{"formula": "La3PTe2", "sg": "P-3m1", "xc": "r2SCAN+rVV10", "wavelength of the reflectance dip [nm]": 670, "reflectivity at the dip wavelength [%]": 12}
{"formula": "LaZrRh", "sg": "P4/nmm", "xc": "r²SCAN", "wavelength of the reflectance dip [nm]": 560, "reflectivity at the dip wavelength [%]": 47}
{"formula": "ordered Ta0.75Nb0.25", "sg": "Fm-3m", "xc": "r²SCAN", "wavelength of the reflectance dip [nm]": 570, "reflectivity at the dip wavelength [%]": 38}
{"formula": "Sr6Zn5Ga", "sg": "Cmmm", "xc": "r²SCAN", "wavelength of the reflectance dip [nm]": 740, "reflectivity at the dip wavelength [%]": 59}
{"formula": "ordered MgIn0.8Al0.2", "sg": "P4/mmm", "xc": "r²SCAN", "wavelength of the reflectance dip [nm]": 660, "reflectivity at the dip wavelength [%]": 67}
{"formula": "RuSbP", "sg": "P21/c", "xc": "r²SCAN", "wavelength of the reflectance dip [nm]": 700, "reflectivity at the dip wavelength [%]": 37}
{"formula": "Mg2Ga2Al", "sg": "P4/mbm", "xc": "r²SCAN", "wavelength of the reflectance dip [nm]": 670, "reflectivity at the dip wavelength [%]": 52}
{"formula": "Ba5Ga2Al3Sn", "sg": "P-6m2", "xc": "r²SCAN", "wavelength of the reflectance dip [nm]": 480, "reflectivity at the dip wavelength [%]": 45}
{"formula": "Ag5TeO4", "sg": "C2/m", "xc": "r²SCAN", "wavelength of the reflectance dip [nm]": 390, "reflectivity at the dip wavelength [%]": 19}
{"formula": "Ba2SrIn3", "sg": "Cmmm", "xc": "r²SCAN", "wavelength of the reflectance dip [nm]": 720, "reflectivity at the dip wavelength [%]": 57}
{"formula": "YSnOSe2", "sg": "P4/nmm", "xc": "r2SCAN+rVV10", "wavelength of the reflectance dip [nm]": 620, "reflectivity at the dip wavelength [%]": 15}
{"formula": "Ta3IrAl2C", "sg": "Fd-3m", "xc": "r²SCAN", "wavelength of the reflectance dip [nm]": 520, "reflectivity at the dip wavelength [%]": 48}
{"formula": "RbZn13", "sg": "Fm-3c", "xc": "r²SCAN", "wavelength of the reflectance dip [nm]": 480, "reflectivity at the dip wavelength [%]": 68}
{"formula": "cubic ReO3", "xc": "r²SCAN", "wavelength of the reflectance dip [nm]": 510, "reflectivity at the dip wavelength [%]": 0.0}
{"formula": "CaAg2Al3", "sg": "P6/mmm", "xc": "r²SCAN", "wavelength of the reflectance dip [nm]": 470, "reflectivity at the dip wavelength [%]": 57}
{"formula": "SrIrCuGe2", "sg": "I-4m2", "xc": "r²SCAN", "wavelength of the reflectance dip [nm]": 580, "reflectivity at the dip wavelength [%]": 26}